Within DFT (r2SCAN), tetragonal Ba3TaHf2O9 in P4/mmm is found to have an average DOS within approximately ±0.4 eV of the Fermi level of 0.147 states/eV per atom.
orthorhombic SnSiO4 in Cmmm (+1.5% isotropic strain within the (001) plane) was studied in PBEsol+D3(BJ), where its elastic strain energy equals 5.625 meV atom⁻¹ and its mean in-plane stress σ_∥ (positive = tensile) equals 5.825 GPa.